1. cubic BaMoO₃: r2SCAN+rVV10 formation energy -2.72 eV per atom; vs observed: formation enthalpy -289 kcal/mol (298 K)
2. CsTaSeF₄ (space group P4, no. 75): r2SCAN+rVV10 density 5.09 g/cm³, cohesive energy 5.12 eV/atom
3. NaRaF₃ (space group P4/mbm, no. 127): r2SCAN+rVV10 (remark: without LO-TO splitting) highest zone-center phonon 414 cm⁻¹
4. BaSrPb (space group Pnma, no. 62): hybrid DFT (HSE06) computed least direct gap 0.43 eV
5. SrAuZn (space group P6̄m2, no. 187): DFT (PBEsol) volume 24.2 Å³ per atom
6. Nb₆B₂C (space group P3̄1m, no. 162): DFT (r2SCAN) density 7.43 g/cm³, energy above competing phases 217 meV/atom, cohesive energy 6.89 eV/atom, states at Fermi level 0.65 per eV per atom
7. Sr₃Ni₆Zn₂Ge (space group P3̄m1, no. 164): DFT (r2SCAN) density 5.91 g/cm³, energy above competing phases 11 meV/atom, cohesive energy 3.59 eV/atom, states at Fermi level 0.54 per eV per atom
8. SrCu₂O₂ (space group I4₁/amd, no. 141): a calculation of effective masses (r2SCAN on HSE06's structure, without spin-orbit coupling) hole mass in the lightest direction 1.56 mₑ, hole mass in the heaviest direction 5.15 mₑ, holes' distance to the next band at their edge 0.00 eV, electrons' least distance to the next band, among the states near their edge 0.00 eV, holes' least distance to the next band, among the states near their edge 0.00 eV